Calculated properties

Q: What does r²SCAN+rVV10 give for a free-standing (001) film of 6 cation layers cut from monoclinic (P21/c) Hf0.5Zr0.5O2 (Hf and Zr in alternate planes, 2×1 cell, bare, doped with 1 Ta for Hf and 1 N for O per 53 Å² cell, dopants in the middle layers) (remark: not checked against measurements)?
A: The shortest distance from Ta to N is 1.97 Å and the mean change in the bond vectors far from the dopants is 0.01 Å.